First-principles data

| crystal | space group | functional | m_e* [m0] |
|---|---|---|---|
| orthorhombic PtSeO4 | Cmcm, orthorhombic | r²SCAN | 0.49 |